Crystal, Case, Method, Remark, Result
parallel bilayer of CdI2-type CaCl2 on InSe in AbbA CaB stacking, "sites lettered from the bottom, anions in capitals, strained to a common lattice", optB86b-vdW, not checked against measurements, valence band maximum relative to the vacuum above -6.054 eV; conduction band minimum relative to the vacuum above -4.517 eV
"1L-MoSSe on 1L-WSe2 (AbA/BaB, Se-Mo-S bottom to top)", "sites lettered from the bottom, anions in capitals, strained to a common lattice", r2SCAN+rVV10, not checked against measurements, valence band maximum relative to the vacuum above (at Γ) -6.003 eV; share of the valence band maximum on layer 1 from the bottom 28 %; share of the valence band maximum on layer 2 from the bottom 72 %; conduction band minimum relative to the vacuum above (at K) -4.728 eV; share of the conduction band minimum on layer 1 from the bottom 0.00 %; share of the conduction band minimum on layer 2 from the bottom 100 %
4-layer stack of BN in Ab Ca Ab Ba stacking, "sites lettered from the bottom, anions in capitals", optB86b-vdW, not checked against measurements, valence band maximum relative to the vacuum above -5.911 eV; conduction band minimum relative to the vacuum above -1.676 eV
5-layer stack of GaSe in AbbA CaaC AbbA CaaC AbbA stacking, "sites lettered from the bottom, anions in capitals", HSE06 on r2SCAN+rVV10 geometries, not checked against measurements, valence band maximum relative to the vacuum above (at Γ) -5.674 eV; share of the valence band maximum on layer 1 from the bottom 9 %; share of the valence band maximum on layer 2 from the bottom 25 %; share of the valence band maximum on layer 3 from the bottom 33 %; share of the valence band maximum on layer 4 from the bottom 25 %; share of the valence band maximum on layer 5 from the bottom 9 %
stack of two α-In2Se3-type Ga2Se3 quintuple layers in the AcBbA BcCaB configuration with their tetrahedrally coordinated sides toward the van der Waals gap, "sites lettered from the bottom, anions in capitals", optB86b-vdW, not checked against measurements, valence band maximum relative to the vacuum above -6.138 eV; conduction band minimum relative to the vacuum above -5.407 eV
"stack of α-In2Se3 (fourfold side down), α-In2Se3 (fourfold side up) and α-In2Se3 (fourfold side down) (bottom to top) in AbBcA CbAaC BcCaB stacking", "sites lettered from the bottom, anions in capitals", r2SCAN+rVV10, not checked against measurements, valence band maximum relative to the vacuum above (at 0.30 of the way from Γ to M) -6.671 eV; share of the valence band maximum on layer 1 from the bottom 44 %; share of the valence band maximum on layer 2 from the bottom 56 %; share of the valence band maximum on layer 3 from the bottom 0.00 %; conduction band minimum relative to the vacuum above (at Γ) -5.814 eV; share of the conduction band minimum on layer 1 from the bottom 15 %
R-type WSe2 homobilayer with AbA BcB stacking, "at -4% biaxial strain, sites lettered from the bottom, anions in capitals", HSE06 on r2SCAN+rVV10 geometries, not checked against measurements, valence band maximum relative to the vacuum above (at K) -5.354 eV; share of the valence band maximum on layer 1 from the bottom 0.00 %; share of the valence band maximum on layer 2 from the bottom 100 %; conduction band minimum relative to the vacuum above (at 0.53 of the way from Γ to K) -3.562 eV; share of the conduction band minimum on layer 1 from the bottom 55 %; share of the conduction band minimum on layer 2 from the bottom 45 %
van der Waals heterostructure of monolayer PtSe2 on polar monolayer Ga2S3 (α-In2Se3 structure), "1×1 on 1×1 cells, the polar layer strained to fit, the polar layer's dipole away from PtSe2, which lies on its sixfold side", optB86b-vdW, not checked against measurements, valence band maximum relative to the vacuum above -5.732 eV; conduction band minimum relative to the vacuum above -5.415 eV
R-type MoS2 homobilayer with AbA BcB stacking, "at -4% biaxial strain, sites lettered from the bottom, anions in capitals", rev-vdW-DF2 with spin-orbit coupling, not checked against measurements, valence band maximum relative to the vacuum above (at K) -5.923 eV; share of the valence band maximum on layer 1 from the bottom 1 %; share of the valence band maximum on layer 2 from the bottom 99 %; conduction band minimum relative to the vacuum above (at 0.54 of the way from Γ to K) -4.576 eV; share of the conduction band minimum on layer 1 from the bottom 57 %; share of the conduction band minimum on layer 2 from the bottom 43 %
AbC BcA stacking configuration of the parallel SnS2-on-ZrS2 bilayer, "sites lettered from the bottom, anions in capitals, strained to a common lattice", rev-vdW-DF2 with spin-orbit coupling, not checked against measurements, valence band maximum relative to the vacuum above (at Γ) -6.633 eV; share of the valence band maximum on layer 1 from the bottom 99 %; share of the valence band maximum on layer 2 from the bottom 1 %; conduction band minimum relative to the vacuum above (at M) -5.637 eV; share of the conduction band minimum on layer 1 from the bottom 68 %; share of the conduction band minimum on layer 2 from the bottom 32 %
monolayer In2S3 in the α-In2Se3 structure, "at +1% biaxial strain, relaxed from a polar start, fourfold metal below and sixfold above", r2SCAN+rVV10, not checked against measurements, valence band maximum relative to the vacuum above (at 0.29 of the way from Γ to M) -7.449 eV; conduction band minimum relative to the vacuum above (at Γ) -5.873 eV
single GeS sheet adopting the SnS crystal structure, "at +2% strain along the armchair axis with the other axis held, relaxed from a polar start", DFT (LDA), not checked against measurements, valence band maximum relative to the vacuum above -4.816 eV; conduction band minimum relative to the vacuum above -3.567 eV
"3L MoS2/WS2/WS2 (bottom → top, AbA CaC AcA)", "sites lettered from the bottom, anions in capitals, strained to a common lattice", HSE06 on r2SCAN+rVV10 geometries, not checked against measurements, valence band maximum relative to the vacuum above (at Γ) -5.632 eV; share of the valence band maximum on layer 1 from the bottom 16 %; share of the valence band maximum on layer 2 from the bottom 60 %; share of the valence band maximum on layer 3 from the bottom 24 %; conduction band minimum relative to the vacuum above (at K) -4.153 eV; share of the conduction band minimum on layer 1 from the bottom 100 %
a bilayer of H-WSTe (S-W-Te from the bottom) on WSe2 in AbA BcB stacking, "sites lettered from the bottom, anions in capitals, strained to a common lattice", rev-vdW-DF2 with spin-orbit coupling, not checked against measurements, valence band maximum relative to the vacuum above (at Γ) -3.819 eV; share of the valence band maximum on layer 1 from the bottom 56 %; share of the valence band maximum on layer 2 from the bottom 44 %; conduction band minimum relative to the vacuum above (at 0.56 of the way from Γ to K) -3.337 eV; share of the conduction band minimum on layer 1 from the bottom 5 %; share of the conduction band minimum on layer 2 from the bottom 95 %
AbA/CaC/AbA-stacked 3-layer H-MoTe2, "sites lettered from the bottom, anions in capitals", rev-vdW-DF2, not checked against measurements, valence band maximum relative to the vacuum above -5.049 eV; conduction band minimum relative to the vacuum above -4.146 eV
parallel bilayer of GaS on H-MoTe2 in AbA BccB stacking, "sites lettered from the bottom, anions in capitals, strained to a common lattice", r2SCAN+rVV10, not checked against measurements, valence band maximum relative to the vacuum above (at K) -5.102 eV; share of the valence band maximum on layer 1 from the bottom 100 %; share of the valence band maximum on layer 2 from the bottom 0.00 %; conduction band minimum relative to the vacuum above (at K) -3.960 eV; share of the conduction band minimum on layer 1 from the bottom 100 %; share of the conduction band minimum on layer 2 from the bottom 0.00 %
1L SnSe2 on 1L GaSe with parallel alignment and AbbA-CaB stacking order, "sites lettered from the bottom, anions in capitals, strained to a common lattice", rev-vdW-DF2, not checked against measurements, valence band maximum relative to the vacuum above -5.859 eV; conduction band minimum relative to the vacuum above -5.465 eV
monolayer MoS2 on a polar monolayer of CuGaP2Se6, "2×2 on 1×1 cells, the polar layer strained to fit, the polar layer's dipole towards MoS2, which lies on its side with the Cu", rev-vdW-DF2, not checked against measurements, valence band maximum relative to the vacuum above -5.708 eV; conduction band minimum relative to the vacuum above -4.748 eV
5-layer MoSe2 slab with the stacking sequence AbA-CaC-AbA-CaC-AbA, "sites lettered from the bottom, anions in capitals", r2SCAN+rVV10, not checked against measurements, valence band maximum relative to the vacuum above (at Γ) -5.251 eV; share of the valence band maximum on layer 1 from the bottom 5 %; share of the valence band maximum on layer 2 from the bottom 24 %; share of the valence band maximum on layer 3 from the bottom 41 %; share of the valence band maximum on layer 4 from the bottom 24 %; share of the valence band maximum on layer 5 from the bottom 5 %
van der Waals heterostructure of monolayer GaS on polar monolayer Ga2S3 (α-In2Se3 structure), "1×1 on 1×1 cells, the polar layer strained to fit, the polar layer's dipole towards GaS, which lies on its fourfold side", HSE06 on r2SCAN+rVV10 geometries, not checked against measurements, valence band maximum relative to the vacuum above (at 0.31 of the way from Γ to M) -5.809 eV; share of the valence band maximum on layer 1 from the bottom 100 %; share of the valence band maximum on layer 2 from the bottom 0.00 %; conduction band minimum relative to the vacuum above (at M) -3.582 eV; share of the conduction band minimum on layer 1 from the bottom 8 %; share of the conduction band minimum on layer 2 from the bottom 92 %
van der Waals heterostructure of monolayer ZrSe2 on polar monolayer Ga2Se3 (α-In2Se3 structure), "1×1 on 1×1 cells, the polar layer strained to fit, the polar layer's dipole away from ZrSe2, which lies on its sixfold side", rev-vdW-DF2, not checked against measurements, valence band maximum relative to the vacuum above -5.765 eV; conduction band minimum relative to the vacuum above -5.392 eV
3-layer stack of MoSi2N4 in AbBcBbA BaAcAaB AbBcBbA stacking, "sites lettered from the bottom, anions in capitals", rev-vdW-DF2, not checked against measurements, valence band maximum relative to the vacuum above -5.501 eV; conduction band minimum relative to the vacuum above -3.831 eV
AbC BcA stacking configuration of the parallel PtSe2-on-HfS2 bilayer, "sites lettered from the bottom, anions in capitals, strained to a common lattice", rev-vdW-DF2, not checked against measurements, valence band maximum relative to the vacuum above -5.750 eV; conduction band minimum relative to the vacuum above -5.257 eV
van der Waals heterostructure of monolayer BN on polar monolayer Ga2Se3 (α-In2Se3 structure), "√7×√7 on √3×√3 cells, rotated by 11°, the polar layer strained to fit, the polar layer's dipole towards BN, which lies on its fourfold side", optB86b-vdW, not checked against measurements, valence band maximum relative to the vacuum above -4.956 eV; conduction band minimum relative to the vacuum above -4.047 eV